Calculated properties

Formula	Method	Nearest-neighbour B_ads–Ir_surf distance [Å]
B_ad on Ir(111)	rev-vdW-DF2	2.01